First-principles data

We ran HSE06 on PtGeSe in Pca2$_{1}$, orthorhombic and found that its lattice thermal conductivity (LTC) along the highest-LTC direction, HSE06-BTE, 300 K is 20.27 W/m·K and its increase in lattice thermal conductivity on isotopic purification at 300 K (HSE06) is 3.28 %.
When NaTaO3 (perovskite, Pnma) is measured, the band gap is 4.0 eV (approximate). When tetragonal perovskite sodium metatantalate is calculated with HSE06, the theoretical energy gap is 3.8 eV.
We ran r2SCAN+rVV10 on the (010) surface of ZnSiAsP in Cc and found that its surface energy σ is 1.0 J/m2.
When MgFeGe$_{2}$O$_{6}$ in C2/c, monoclinic is calculated with r2SCAN+U, the wavenumber of the softest optical phonon is 109 cm⁻¹.
When K$_{5}$Sb$_{2}$P$_{2}$ in C2/m, monoclinic is calculated with r2SCAN, the ħω_p,a is 0.44 eV, the intraband plasma frequency for b-axis polarisation is 1.91 eV and the ω$_{p}$ (E ∥ c) is 0.62 eV.
When Fe$_{6}$CoSi in R$\bar{3}$m, rhombohedral (double counting: fixed, bands: r2scan, kelvin: 600) is calculated with r2SCAN+DMFT at 600 K with a fixed double counting, paramagnetic, with an assumed rate for phonons, the ρ$_{DMFT}$(600 K) is 99.4 micro-ohm cm and the S(600 K) from paramagnetic DMFT is 5 μV/K.
When Li$_{2}$BeSiS$_{4}$ in Pc, monoclinic is calculated with r2SCAN+rVV10, the rigidity modulus is 29 GPa and the E is 73 GPa.
When Th3N4 (R-3m) is measured, the formation enthalpy is -1290 kJ/mol (298 K). We ran r2SCAN on trithorium tetranitride in R$\bar{3}$m, rhombohedral and found that its ΔH$_{f}$ is -1.8 eV per atom.
We ran r2SCAN on Sr2Au5Zn5 in Cmmm and found that its bulk modulus is 86 GPa.
When B2 CoGa in Pm$\bar{3}$m, cubic (start: PBEsol) is calculated with G0W0 from PBEsol, the electron lifetime at 2 eV (G0W0 on PBEsol) is 4.5 fs, the PBEsol+G₀W₀ inelastic mean free path (IMFP) of 2 eV electrons is 4.2 nm, the hole lifetime at 2 eV (G0W0 on PBEsol) is 2.6 fs, the hole inelastic mean free path at 2 eV (G0W0 on top of PBEsol) is 0.5 nm and the PBEsol+G₀W₀ inelastic mean free path (IMFP) of 5 eV electrons is 2.6 nm.
When ZrCu$_{4}$In in F$\bar{4}$3m, cubic is calculated with r2SCAN+rVV10, the volume is 14 Å3/atom.
We ran r2SCAN+rVV10 on Ga4GeAs2Te in I-42m and found that its aa component of the lattice thermal conductivity tensor at 300 K (BTE with r2SCAN force constants) is 17.42 W/m·K, its lattice contribution to the thermal conductivity along b at 300 K (Boltzmann transport, r2SCAN meta-GGA) is 17.42 W/m·K, its c-axis lattice thermal conductivity at 300 K from the Boltzmann transport equation with r2SCAN is 15.29 W/m·K, its phonon MFP at 50% of cumulative κ$_{L}$ at 300 K from the Boltzmann transport equation with r2SCAN is 150.6 nm, its κ$_{L}$ (avg., isotopically pure, 300 K, r2SCAN-BTE) is 17.15 W/m·K and its four-phonon scattering rate of heat-carrying phonons normalized to their total rate at 300 K (Boltzmann equation, r2SCAN functional) is 9.5 %.
We ran r2SCAN on the (001) surface of ZrMoGe in Pnma and found that its WF is 4.2 eV.
We ran r2SCAN on Bi$_{2}$Ga$_{4}$O$_{9}$ in P2$_{1}$2$_{1}$2, orthorhombic and found that its rigidity modulus is 57 GPa and its E is 144 GPa.
We ran r2SCAN on Ti$_{6}$CO$_{2}$ in P$\bar{3}$1m, trigonal and found that its rigidity modulus is 80 GPa and its E is 212 GPa.
We ran r2SCAN+rVV10 on Cs$_{2}$AgZn$_{2}$ in R$\bar{3}$m, rhombohedral and found that its calculated density is 4.15 g/cm³, its formation energy with respect to competing phases is 54 meV per atom, its energy of cohesion is 1.59 eV per atom and its DOS at the Fermi level is 0.64 per eV per atom.